First-principles data

Crystal	Space group	System	measured	Functional	Remark	EA [eV]
SnSSe	P21/m, no. 11	freestanding sheet, 2-layer	-	PBE+D3(BJ)	-	5.24
Ta2O5	Pmmn	(010) surface, 6.5 Å film	Ta2O5 (phase not stated): electron affinity 3.2 eV	DFT (PBE)	-	3.64
Cd4HgTe5	R3m	(11-20) surface, 4.6 Å film	-	PW91	-	3.11
NaHS	-	(100) film, about 11 Å thick (on the ordered crystal's own axes), with Ag for the outermost Na	-	DFT-LDA	-	4.43
2H-WTe2	P63/mmc, no. 194	freestanding sheet, 2-layer	-	r2SCAN+rVV10	-	3.77
cubic K3Sb (110)	Fm-3m, no. 225	thickness t = 8.9 Å	K3Sb (cubic, Fm-3m): electron affinity 0.9 eV (p-type)	HSE06@PBE	-	2.49
Al2NP	P3m1	(11-20) surface, 5.2 Å film	-	HSE06 hybrid DFT	-	3.60
BaTiNi2Sb2	R3m	(11-20) surface, 6.4 Å film	-	DFT (PBEsol)	-	3.59
ScCuS2 (11-20)	P3m1, no. 156	thickness t = 7.5 Å	-	DFT (PBE)	-	3.62
CsI3	Pnma	(001) surface, 10.1 Å film	-	DFT (PBEsol)	-	3.97
cubic BN (110)	-	thickness t = 10.2 Å	BN (cubic, F-43m): electron affinity -0.3 eV	PBE0@PBE	-	3.27
Sn2GeS2Se4	-	neutral antisite germanium on the tin sublattice (GeSn) (next to 3 S and 3 Se) in a sheet, simulation box of 27 atoms	-	DFT (PBEsol)	doubtful	5.45